* AlMoI2Br4 in Pmc2_1: r²SCAN+U+rVV10 largest atomic moment 2.26 μB, magnetisation 0.00 T, lead of parallel spins over the best other order -138 meV per magnetic atom